First-principles data

CrTiSi3C5 (P3m1) by WC → maximum local spin moment 2.200 μ_B
CdZn₅O₆ (C222, #21) by DFT (PBEsol) → lowest zone-center optical phonon frequency (negative if imaginary) 83.52 cm-1, average lattice thermal conductivity at 300 K 16.19 W/mK, isotropic average of the lattice thermal conductivity tensor at 300 K in the absence of isotopic disorder 17.20 W/mK
CN (Pnnm, #58), +2.4% biaxial strain in the (010) plane, other dimensions held by RS-DDH (remark: doubtful: the cell may not be fully relaxed) → computed Eg (direct) 5.674 eV
Ta₂Ti₄C₃N₃ (P3m1, #156) by MACE-MPA-0 (machine-learned potential) → bulk modulus 262 GPa
In₂Al₃As₄Bi (R3m, #160) by DFT (r2SCAN) → lowest zone-center optical phonon frequency (negative if imaginary) 30.42 cm-1, average lattice thermal conductivity at 300 K 11.95 W/mK, lattice thermal conductivity perpendicular to the c axis at 300 K 14.80 W/mK, isotropic average of the lattice thermal conductivity tensor at 300 K in the absence of isotopic disorder 11.95 W/mK
MgV₂O₆ (C2/m, #12) by hybrid DFT (HSE06) → computed Eg (direct) 4.464 eV
Na₂AlGaSe₄ (I4̄2m, #121) by TM (remark: doubtful) → me* 0.42 m₀
La2CuC (Immm) by mBEEF → density of states within about 0.2 eV of the Fermi energy 0.706 states/eV per atom, mean Fermi velocity ⟨vF⟩ 3.321 10⁵ m/s
HfNbCu (P4/nmm, #129) by mBEEF → atomic volume 16.7 Å³ per atom
beta-Ge₃N₄, -3% biaxial strain in the (10-10) plane by evGW0@r2SCAN → computed Eg (direct) 4.429 eV
Zr₆C₃N₂ (C2/m, #12) by PET-OMAD-S (machine-learned potential) → bulk modulus 180 GPa
MgZn₃Ge₂O₈ (R3̄m, #166) by WC → hole effective mass (harmonic mean over directions) 1.196 m₀, mixing energy relative to Mg₂GeO₄ and Zn₂GeO₄ in the Fd3̄m structure -7.166 meV per atom
RhIr (P-3m1) by DFT (PBEsol) → density of states within about 0.2 eV of the Fermi energy 1.382 states/eV per atom, mean Fermi velocity ⟨vF⟩ 4.389 10⁵ m/s, Drude plasma energy ħω_p averaged over directions 8.516 eV, basal-plane Drude plasma energy ħω_p 7.968 eV, free-carrier plasma energy in the c direction 9.516 eV, direction-averaged ρλ 3.835 10⁻¹⁶ Ω m²
CaAuO2 (C2/m) by DFT (LDA) → me* 0.33 m₀
LuOI (P4/nmm) by HSE06+D3(BJ) → computed band gap Eg 4.24 eV
Ba2Lu2O5 (P4/mmm), -3% biaxial strain in the (001) plane by DSH+SOC → computed Eg (direct) 4.699 eV
Ta₃In (P4/mmm, #123), +1.2% biaxial strain in the (100) plane by hybrid DFT (HSE06) → computed band gap Eg 0.00 eV
Y₂ScAlS₆ (R3, #146) by MACE-MPA-0+D3(BJ) (machine-learned potential) → bulk modulus 81 GPa
ZrGeO₄ (I4₁/a, #88) by DFT (PBEsol) → lowest zone-center optical phonon frequency (negative if imaginary) 159.3 cm-1
Sc₂GaN₃ (P3m1, #156) by PET-OMAD-S (machine-learned potential) → ΔEf -1.31 eV atom⁻¹
ZrPtNi4 (F-43m), at 2.5 GPa by HSE03 (remark: without LO-TO splitting) → ω_max(Γ) 380 cm-1
VFe₄AlSi₂ (R3̄m, #166), -2.25% biaxial strain in the (10-10) plane, other dimensions held by DFT (r2SCAN) (remark: without LO-TO splitting) → ω_max(Γ) 434 cm-1
HfCuZn₄ (P6/mmm, #191) by DFT (r2SCAN) → density of states within about 0.2 eV of the Fermi energy 0.375 states/eV per atom, Drude plasma energy ħω_p averaged over directions 5.842 eV, basal-plane Drude plasma energy ħω_p 5.021 eV, free-carrier plasma energy in the c direction 7.207 eV, direction-averaged ρλ 10.99 10⁻¹⁶ Ω m², basal-plane ρλ 13.91 10⁻¹⁶ Ω m²
NbTaMo₄ (Cmmm, #65) by vdW-DF2 → atomic volume 17.5 Å³ per atom